At the hybrid DFT (HSE06) level, Zr2HfMg3N6 in C2/m shows a theoretical band gap of 2.07 eV.
According to r2SCAN+rVV10, PtEuBr6 in C2/c has a theoretical band gap of 0.00 eV.